DFT results

Ir2CoAl (P3m1), (11-20) surface, 5.4 Å film
functional: PBEsol
density of states within about 0.2 eV of the Fermi level: 1.257 states/eV per atom
spin polarisation near the Fermi level: -22.30 %
largest spin moment on one atom: 1.468 μB

Ta3Sn (Pm-3n), copper substituting for tin (Cu_Sn), 1 in 8
functional: GAM
substitution energy: 2.05 eV

BaPdGeSi2 (100) (I4mm), 8.8 Å film
functional: rev-vdW-DF2
work function: 3.81 eV

TaCrAlC (P-6m2)
functional: PBEsol+DMFT
largest lasting moment of a d shell in the paramagnet: 0.490 μB
largest instantaneous moment of a d shell: 1.989 μB

Ti3RhCo2Ir6 (P2/m)
functional: HSE12s
volume: 13.4 Å³/atom

Ti5MnIr6 (001) (P2/m), 13.2 Å film
functional: MACE-MPA-0 (machine-learned potential)
remark: not the ground state
surface energy: 2.03 J/m2

PbSbO2I (P21/m)
functional: MACE-MPA-0 (machine-learned potential)
formation energy: -1.28 eV/atom

CsAuS2 (P4/mbm)
functional: r²SCAN
bulk modulus: 26 GPa

Ta4Ru3Al (110) (P4/mmm), 6.3 Å film
functional: r2SCAN+D3(BJ)-ATM
density of states within about 0.2 eV of the Fermi level: 0.620 states/eV per atom

Y2PdAuAl4 (010) (Amm2), 8.7 Å film
functional: WC
work function: 3.70 eV

Ga6PAs2Sb3 (Cm)
functional: mBEEF
remark: doubtful: it includes the strain energy of another functional's geometry
formation energy: -0.28 eV/atom

BaBrI (P-62m)
functional: PET-OMat-S+D3(BJ) (machine-learned potential)
elastic constant C44: 16.86 GPa
Poisson's ratio (Hill average): 0.290
longitudinal speed of sound in a polycrystal: 2.976 km/s
transverse speed of sound in a polycrystal: 1.620 km/s
elastic Debye temperature: 161.7 K

V2FeGa (110) (Ama2), 3.7 Å film
functional: r²SCAN
surface energy: 2.30 J/m2

YNi2GeP (I4mm), arsenic substituting for germanium (As_Ge), 1 in 5
functional: PBEsol
substitution energy: -0.14 eV

Sc2FeAg (P4/mmm), (110) surface, 4.4 Å film
functional: PBEsol+DMFT
largest lasting moment of a d shell in the paramagnet: 0.448 μB
largest instantaneous moment of a d shell: 1.787 μB
mass enhancement of the quasiparticles: 1.211

thallium oxychloride (TlOCl) (Pmmn), nanosheet, 3 layers
functional: HSE06+D3
electron affinity: 6.31 eV